Simulation summary

Compound & Space group & Case & Method & Volume [Å³/atom] \\
\hline
BaSrAgBi & F-43m & (111)-plane biaxial strain: +1% & DFT-HSE06 & 35.8 \\